DFT results

With r2SCAN+rVV10, we obtain for the wurtz-stannite AgCd₂GaSe₄(110) surface [Pmn2₁] (Ag-terminated, with Se beneath) a surface energy per unit area of 0.39 J m-2.
With r2SCAN, we obtain for the (201) surface of Y3ScO6 [Ia-3] (ending in Y over YO2) a surface energy per unit area of 1.89 J m-2.
Calculations on the CrNbF₆(110) surface [I4/mmm] (terminated by a half-occupied layer of F, with CrNbF₄ beneath) with r2SCAN+U yield a surface energy per unit area of 0.37 J m-2.
Calculations on the Y₂MgMnO₆(110) surface [C2/m] (terminated by a half-occupied layer of Mg, with O beneath) with r2SCAN+U yield a surface energy per unit area of 1.61 J m-2.
With r2SCAN+rVV10, we obtain for the Ge₂AsTe₄(20-1) surface [C2/m] (Te-terminated, with Ge beneath) a surface energy per unit area of 0.24 J m-2.
With r2SCAN+rVV10, we obtain for the C₆H₁₈N₂O₆S₂Zn(110) surface [C2/c] (H-terminated, with C, O (out of HO), H (out of HO), Zn and S beneath) a surface energy per unit area of 1.12 J m-2.
With r2SCAN, we obtain for the Sc₄Pt₃Zn(11-20) surface [R-3m] (Sc₄Pt₃Zn-terminated, with Sc₄Pt₃Zn beneath) a surface energy per unit area of 1.28 J m-2.
With r2SCAN, we obtain for the LiMg₄Os₂H₁₃(10-11) surface [P6₃/mmc] (MgH-terminated, with MgH₃ beneath) a surface energy per unit area of 0.93 J m-2.